Simulation summary

- amorphous SiO₂ surface bearing 4.1 OH per square nanometer, etch step (*O)2Si(OH)2 + H2O(g) + H2O(g) → (*O)Si(OH)3 + *OH + H2O(g) (H2O breaking the Si-O back bond, with a second H2O as the proton's relay; once the site has reacted with 1 H2O), Si center with Si-O distances of 1.62, 1.63, 1.63 and 1.64 Å before reaction, 1.63 Å bond cleaved, 1.45 nm² simulation cell: HSE06-D3(BJ)//r2SCAN+rVV10 (remark: one patch of a glass that a learned potential made; one site of one small amorphous model; the surface is metastable, as it has a lower form) vacuum-referenced energy of the slab's lowest unoccupied state after reaction and desorption of any volatile product -1.56 eV
- Si(110) with a single hydrogen atom chemisorbed on each first-layer silicon atom, etch step (*Si)(*SiH)2SiH + HF(g) → (*Si)(*SiH)2SiF + H2(g) (HF replacing H), 1.25 nm² slab model: r2SCAN+rVV10 (remark: its k-points omit Γ, so the gap may be too wide) vacuum-referenced energy of the slab's lowest unoccupied state after reaction and desorption of any volatile product -3.37 eV
- (0001) surface of β-Si₃N₄ terminated by OH (6.0 nm⁻²) and NH (6.0 nm⁻²), etch step (*N)2(*NH)SiF + HF(g) + H2O(g) → (*N)2SiF2···*NH2 + H2O(g) (HF adding across the Si-N back bond (to *NH), with H2O as the proton's relay), 1.50 nm² slab model: HSE06-D3(BJ)//r2SCAN+rVV10 (remark: one edge is a state of the slab's back; the surface is metastable, as it has a lower form) vacuum-referenced energy of the slab's lowest unoccupied state after reaction and desorption of any volatile product -2.01 eV
- Ge(111) with a single hydrogen atom chemisorbed on each first-layer germanium atom, etch step (*Ge)3GeH + HF(g) + H2O(g) → (*Ge)3GeF + H2(g) + H2O(g) (HF replacing H, with H2O as the proton's relay), 1.25 nm² slab model: HSE06-D3(BJ)//r2SCAN+rVV10 (remark: its k-points omit Γ, so the gap may be too wide) vacuum-referenced energy of the slab's lowest unoccupied state after reaction and desorption of any volatile product -3.36 eV